Formula	Symmetry	System	Theory	Result
GeSiS	P1̄	-	r2SCAN+rVV10	density 3.30 g/cm³; energy above competing phases 34 meV/atom; cohesive energy 4.33 eV/atom
NaNbF6	Fm-3m	(100) surface	r²SCAN	ionization energy 10.33 eV
YMgZrN₃	C2/m	-	HSE	calculated least direct gap 2.06 eV; calculated band gap with spin-orbit coupling 1.59 eV
CrAuAl2	R3m	-	r²SCAN	volume 16.6 Å³/atom
Ba₄CaGe	P4/mmm	-	r²SCAN	volume 49.8 Å³/atom
S4O4	Immm	-	r2SCAN+rVV10	net moment 0.00 μB/atom
Bi₂SbSe₃	P3̄m1	-	r2SCAN+D4	volume 29.9 Å³/atom
PbRu₂O₆	P3̄1m	-	HSE	calculated least direct gap 1.85 eV; density 6.84 g/cm³; energy above competing phases -18 meV/atom